Computed values

When TlH2I (No. 59) is calculated with r2SCAN+rVV10 shifted to the HSE06 gap, the RI (long-wavelength limit) is 2.20, the electronic contribution to the dielectric constant is 4.85, the 589 nm refractive index is 2.34, the birefringence Δn at long wavelengths is 0.167, the birefringence Δn at 589 nm is 0.223 and the Abbe number is 11. When C10H11N3O4 (No. 2) is calculated with r2SCAN+rVV10 shifted to the HSE06 gap, the RI (long-wavelength limit) is 1.75, the electronic contribution to the dielectric constant is 3.05, the 589 nm refractive index is 1.79, the birefringence Δn at long wavelengths is 0.372, the birefringence Δn at 589 nm is 0.429 and the Abbe number is 21. When PuCdF6 (No. 225) is calculated with r2SCAN shifted to the HSE06 gap, the RI (long-wavelength limit) is 1.43, the electronic contribution to the dielectric constant is 2.03, the 589 nm refractive index is 1.44, the Abbe number is 67, the direct absorption edge (α = 1 μm⁻¹) is 6.92 eV and the calculated absorption onset energy minus bandgap is 2.95 eV. We ran r2SCAN shifted to the HSE06 gap on LaCeMn2Sb2O2 (P4mm) and found that its RI (long-wavelength limit) is 2.93, its electronic contribution to the dielectric constant is 8.58, its 589 nm refractive index is 3.47, its birefringence Δn at long wavelengths is 0.151, its birefringence Δn at 589 nm is 0.585 and its direct absorption edge (α = 1 μm⁻¹) is 1.47 eV. We ran r2SCAN+rVV10 shifted to the HSE06 gap on Cd2PbCs2Te4 (No. 12) and found that its RI (long-wavelength limit) is 2.66, its electronic contribution to the dielectric constant is 7.06, its 589 nm refractive index is 3.01, its birefringence Δn at long wavelengths is 0.099, its birefringence Δn at 589 nm is 0.178 and its direct absorption edge (α = 1 μm⁻¹) is 2.42 eV. When CoClF2 (No. 2) is calculated with r2SCAN+U+rVV10 shifted to the HSE06 gap, the RI (long-wavelength limit) is 1.60, the electronic contribution to the dielectric constant is 2.56, the 589 nm refractive index is 1.62, the birefringence Δn at long wavelengths is 0.249, the birefringence Δn at 589 nm is 0.270 and the Abbe number is 39. We ran r2SCAN shifted to the HSE06 gap on Ag2GeS3 (No. 36) and found that its RI (long-wavelength limit) is 2.59, its electronic contribution to the dielectric constant is 6.71, its 589 nm refractive index is 2.95, its birefringence Δn at long wavelengths is 0.074, its birefringence Δn at 589 nm is 0.166 and its direct absorption edge (α = 1 μm⁻¹) is 1.82 eV. When Hg2KO2I (No. 180) is calculated with r2SCAN+rVV10 shifted to the HSE06 gap, the RI (long-wavelength limit) is 2.10, the electronic contribution to the dielectric constant is 4.40, the 589 nm refractive index is 2.19, the birefringence Δn at long wavelengths is 0.210, the birefringence Δn at 589 nm is 0.245 and the Abbe number is 16.